First-principles data

compound, symmetry, theory, density of states within about 0.2 eV of the Fermi energy [states/eV per atom], spin polarization near E_F [%], maximum site-projected spin moment [μ_B]
Pt5Co3, P4/mmm, BEEF-vdW, 1.006, -60.84, 2.014